Compound	Space group	Case	Functional	r_min(V–O), charge state q = +2 [angstrom]	V off-site displacement, q = +2 [angstrom]	r_min(V–O), charge state q = +1 [angstrom]	V off-site displacement, q = +1 [angstrom]	r_min(V–O), charge state q = 0 [angstrom]	V off-site displacement, q = 0 [angstrom]
rhombohedral yttrium oxide fluoride	R-3m, #166	vanadium replacing yttrium	DD-RSH-CAM	1.68	0.77	1.75	0.62	1.95	0.34